First-principles data

tetragonal ordered BaTe$_{0.5}$Se$_{0.5}$ [P4/mmm, no. 123] by r²SCAN+rVV10 shifted to the HSE06 gap -> computed onset above band gap 0.30 eV, onset of direct absorption at 10 per μm 2.98 eV, direct absorption at 589 nm 0.00 per μm, efficiency of an ideal solar cell 0.5 μm thick by direct absorption 8.3 %
SrCa(CO3)2 [C2/c] by r2SCAN -> electron density of states mass 3.2 m_e, effective density of conduction states at 300 K 1.4e+20 per cm³, distance to the next conduction band 0.28 eV, hole mass 2.5 m_e, hole density of states mass 3.5 m_e, effective density of valence states at 300 K 1.7e+20 per cm³
monoclinic YAu$_{2}$Ga$_{3}$ [C2/m, no. 12] by r2SCAN -> volume 19.2 Å³ per atom
Ti2CoIn [C2/m] by r2SCAN -> magnetic moment 0.00 μB per atom
tetragonal VMo$_{5}$Cr$_{4}$ [P4/mmm, no. 123] by r2SCAN -> plasma frequency 5.62 eV, rms Fermi velocity 5.90 ×10⁵ m/s, resistivity times mean free path 10.3 ×10⁻¹⁶ Ω m², lowest plasma frequency 5.21 eV, highest plasma frequency 5.81 eV, resistivity times mean free path along best axis 9.64 ×10⁻¹⁶ Ω m²
monoclinic TiTaNb$_{3}$ [C2/m, no. 12] by r2SCAN -> permittivity at 633 nm (ε1) -4.4, permittivity at 633 nm (ε2) 13
monoclinic Ba$_{4}$LaPd$_{3}$O$_{12}$ [C2/m, no. 12] by r2SCAN -> electrons per atom (filled shells, Pd 4d) 7.8, band centre from the Fermi level (filled shells, Pd 4d) -3.87 eV, electrons per atom (filled shells, O 2p) 5.0, band centre from the Fermi level (filled shells, O 2p) -2.17 eV
cubic Hf$_{2}$MnFe [Fm-3m, no. 225] by r2SCAN -> log moment slope with log volume 1.33, hydrostatic bulk modulus 93.6 GPa
tetragonal Ca$_{5}$Si$_{3}$ [I4/mcm, no. 140] by r2SCAN -> permittivity at 633 nm (ε1) 15, permittivity at 633 nm (ε2) 12
tetragonal Zr$_{2}$Rh [I4/mmm, no. 139] by r2SCAN -> elastic constant (C11) 214 GPa, elastic constant (C12) 118 GPa, elastic constant (C13) 106 GPa, elastic constant (C33) 187 GPa, elastic constant (C44) 62.1 GPa, elastic constant (C66) 54.1 GPa
Na5GaO4 [Pbca] by r2SCAN -> energy above hull 0.0 meV/atom, cohesive energy 3.66 eV/atom, density 3.05 g/cm³; vs measured: density = 3.04 g/cm³ (orthorhombic)
monoclinic TlNi$_{3}$O$_{6}$ [C2/m, no. 12] by r²SCAN+U -> other spins edge below the valence band top 1.11 eV, other spins edge above the conduction band bottom 0.66 eV
tetragonal Li$_{2}$VPN$_{4}$ [I-4, no. 82] by r2SCAN -> hole mass (in the ab plane) 2.5 m_e, hole mass (along c) 1.7 m_e
monoclinic germanium(II) fluoride (GeF$_{2}$) [C2/c, no. 15] by r²SCAN+rVV10 -> computed least direct gap 4.25 eV
tetragonal Sr$_{3}$YAg$_{4}$ [P4/mmm, no. 123] by r2SCAN -> computed band gap 0.00 eV
rhombohedral KTl$_{3}$(CO$_{3}$)$_{4}$ [R32, no. 155] by r2SCAN -> nearest neighbours (C–O) 1.27 Å, nearest neighbours (Tl–O) 2.37 Å, nearest neighbours (K–O) 2.66 Å